corundum-type In2O3 (space group R-3c), (10-11) surface, 9.2 Å film by SevenNet-0 (machine-learned potential) => γ_surf 1.25 J m-2
ilmenite-type ZnSnO3 (space group No. 148) by rigid-ion Morse (force field) => average volume per atom 11.2 Å³ per atom
RuC2 (ruthenium carbide) (space group No. 59), (100)-oriented surface, film thickness 3.8 Å by r2SCAN+rVV10 => calculated energy gap 0.00 eV
HfZrO4 (hafnium zirconium oxide) (space group No. 88) by r2SCAN => calculated energy gap 4.82 eV